Calculated properties

NH2/NH-terminated β-Si3N4(0001) with 6.0 NH2 nm⁻² and 6.0 NH nm⁻², Cl atom (in Cl4H2NSi2; bonded to Si; Cl-Si 2.05 Å; one of 3 alike) of the adsorbed product of the step N-Si(SiCl3)Cl2* + NH3 → N-Si(SiCl3)Cl(NH2)* + HCl (earlier: Si2Cl6 binds at N-H and loses Cl as HCl; SiCl3 = trichlorosilyl), coverage 0.67 per nm² | r2SCAN+rVV10 (remark: the product may have lower forms) | height above the adsorbate-free surface's top heavy atom 2.4 Å
bare NiAl(110), F atom (in C4F4; bonded to C; F-C 1.31 Å; one of 2 alike) of reacted hexafluorobutadiene (split into 2 × F (on Al) and C4F4 (on Al and Ni)), coverage 1.08 per nm² | r2SCAN+rVV10 (remark: other products may be lower) | height above the adsorbate-free surface's top heavy atom 3.9 Å
bare Co(0001) slab, F atom (in F4S; bonded to S; F-S 1.62 Å) of reacted SF6 (split into F4S (on Co) and 2 × F (on Co)), coverage 1.19 per nm² | r2SCAN+rVV10 (remark: other products may be lower) | height above the adsorbate-free surface's top heavy atom 3.9 Å
bare a-InGaZnO4, C atom (bonded to 3 F and C; C-F 1.33 to 1.34 Å, C-C 1.55 Å) of intact adsorbed hexafluoroacetylacetone (enol), coverage 0.86 per nm² | r2SCAN+rVV10 (remark: one small patch, and a learned potential made the glass; at best metastable, as a reacted form is lower; a bond of the surface opens) | height above the adsorbate-free surface's top heavy atom 1.8 Å
hydroxylated monoclinic HfO2 (-111) facet with 2.3 terminal OH and 2.3 μ-OH groups per nm², F atom (bonded to Mo; F-Mo 1.83 Å; one of 2 alike) of intact adsorbed MoF6, coverage 0.76 per nm² | r2SCAN+rVV10 (remark: partly dissociated, with a bond stretched by over 18%) | height above the adsorbate-free surface's top heavy atom 2.1 Å
bare Ir(111) slab, O atom (in C4MoO4; bonded to C; O-C 1.17 Å; one of 2 alike) of reacted Mo(CO)6 (split into C4MoO4 (on Ir) and 2 × CO (on Ir)), coverage 0.98 per nm² | r2SCAN+rVV10 (remark: other products may be lower) | height above the adsorbate-free surface's top heavy atom 2.8 Å
bare Ru(0001), F atom (in F3S; bonded to S; F-S 1.63 Å; one of 2 alike) of reacted SF4 (split into F3S (on Ru) and F (on Ru)), coverage 0.99 per nm² | r2SCAN+rVV10 (remark: other products may be lower) | height above the adsorbate-free surface's top heavy atom 2.9 Å
CoSi2(111) (bare, Si-Co-Si termination), Co atom (in C4CoO4; bonded to 4 C, and to Si of the surface; Co-C 1.75 to 2.02 Å, Co-surface Si 2.28 Å) of reacted Co2(CO)8 (split into 2 × C4CoO4 (on Co and Si)), coverage 0.91 per nm² | r2SCAN+rVV10 (remark: other products may be lower) | height above the adsorbate-free surface's top heavy atom 2.1 Å
Mo(110), with half a layer of O in threefold hollows (2×1), F atom (bonded to Mo; F-Mo 1.84 Å; one of 2 alike) of intact adsorbed MoF6, coverage 0.89 per nm² | r2SCAN+rVV10 (remark: partly dissociated, with a bond stretched by over 18%; at best metastable, as a reacted form is lower; a bond of the surface opens) | height above the adsorbate-free surface's top heavy atom 3.4 Å
bare Rh(111) slab, N atom (in C8H24N4Ta; bonded to 2 C and Ta; N-C 1.44 Å, N-Ta 2.06 Å) of reacted Ta(NMe2)5 (split into C8H24N4Ta (on Rh) and C2H6N (on Rh)), coverage 1.01 per nm² | r2SCAN+rVV10 (remark: other products may be lower) | height above the adsorbate-free surface's top heavy atom 4.3 Å
OH-terminated m-ZrO2(-111) (4.5 bridging OH nm⁻²), Zr atom (in C7H12NOZr; bonded to O, N and 5 C, and to 2 O of the surface) of the adsorbed product of the step O-Zr(C5H5)(NMe2)2* + H2O → O-Zr(C5H5)(NMe2)(OH)* + HNMe2 (earlier: ZrCp(NMe2)3 binds at O-H and loses NMe2 as HNMe2), coverage 0.75 per nm² | r2SCAN+rVV10 (remark: the product may have lower forms) | height above the adsorbate-free surface's top heavy atom 1.2 Å
bare RuAl(110), Cl atom (bonded to W, and to Ru of the surface; Cl-W 2.32 Å, Cl-surface Ru 2.41 Å) of intact adsorbed WOCl4, coverage 1.00 per nm² | r2SCAN+rVV10 (remark: at best metastable, as a reacted form is lower) | height above the adsorbate-free surface's top heavy atom 2.6 Å
bare Pt(111), O atom (in C9H9O3Ru; bonded to C; O-C 1.15 Å) of the adsorbed product of the step Ru(dmbd)(CO)3 → C9H9O3Ru* + H* (Ru(dmbd)(CO)3 dissociates at a C-H bond of one of the diene's methyls; dmbd = 2,3-dimethylbutadiene), coverage 0.94 per nm² | r2SCAN+rVV10 (remark: the program warned about the relaxation's electronic state; the product may have lower forms) | height above the adsorbate-free surface's top heavy atom 4.5 Å
bare C54-TiSi2(001), F atom (bonded to C; F-C 1.35 Å; one of 2 alike) of intact adsorbed hexafluorobutadiene, coverage 0.64 per nm² | r2SCAN+rVV10 (remark: the thin slab distorts; the surface is metastable, as it has a lower form; at best metastable, as a reacted form is lower) | height above the adsorbate-free surface's top heavy atom 2.9 Å
bare a-Al2O3, Cl atom (bonded to Hf; Cl-Hf 2.36 Å) of intact adsorbed HfCl4, coverage 0.90 per nm² | r2SCAN+rVV10 (remark: one small patch, and a learned potential made the glass; at best metastable, as a reacted form is lower) | height above the adsorbate-free surface's top heavy atom 1.7 Å
bare (10-10) face of GaN, Mo atom (in ClMoO2; bonded to 2 O and Cl, and to 2 N and Ga of the surface) of the adsorbed product of the step MoO2Cl2 → MoO2Cl* + Cl*, coverage 1.01 per nm² | r2SCAN+rVV10 (remark: the product may have lower forms) | height above the adsorbate-free surface's top heavy atom 1.4 Å